compound, system, method, remark, result
N on O's site in amorphous In-Zn oxide (In:Zn = 1:3), "at an O site originally bonded to Zn at 1.98 Å, Zn at 2.03 Å, Zn at 2.04 Å, In at 2.06 Å", HSE06, "a learned potential made the glass; not checked against measurements, and a related check on crystals missed; a single hole may be bound too weakly; one site in one model", donor level (+1/0) below E_c 0.44 eV; acceptor level (0/-1) below E_c 0.61 eV; donor level (+1/0) above E_v 1.50 eV; acceptor level (0/-1) above E_v 1.32 eV
oxygen vacancy in amorphous indium–gallium–zinc oxide (In:Ga:Zn atomic ratio 4:1:1), "simulation cell of 174 atoms, sample ID 5", HSE06 (relaxed in HSE06), a learned potential made the glass; not checked against measurements; the RPA puts such levels lower in energy; corrected for the glass's own relaxation, "E_CBM − ε(+2/0), each charge state in its own ground-state site -0.47 eV"